First-principles data

* rhombohedral PbCd4S4Se (R3m): hybrid DFT (HSE06) calculated lowest direct bandgap 1.866 eV
* trigonal silver aluminium diselenide (P3m1), uniaxial strain ∥ [1-100]: +0.75%: GW (G0W0@HSE06) calculated lowest direct bandgap 2.338 eV [experiment: unstrained AgAlSe2 (chalcopyrite, I-42d): band gap = 2.55 eV]
* monoclinic InY5N6 (P2/m), under biaxial strain of +2.4% in the (010) plane: DFT (LDA) calculated lowest direct bandgap 0.468 eV
* orthorhombic ordered Mg0.5Cd0.5Se0.5S0.5 (Pmm2), under biaxial strain of -2.25% in the (001) plane: HSE03 calculated lowest direct bandgap 1.606 eV, total energy per atom referenced to zero strain 9.365 meV atom⁻¹, average in-plane normal stress (+ tensile, − compressive) -3.340 GPa